{"formula": "h-BN", "sg": "P6_3/mmc", "case": "Si-Si pair (Si_B–Si_B), at the experimental lattice parameters, charge state 0", "xc": "DFT (r2SCAN)", "remark": "such values missed their lab check, which had only other elements", "initial-state B 1s binding-energy shift from the perfect crystal (one atom 3.7 Å from the defect's centre, the higher in value of 2 sorts there) [eV]": 1.08, "initial-state B 1s binding-energy shift from the perfect crystal (one atom 4.0 Å from the defect's centre) [eV]": 1.13}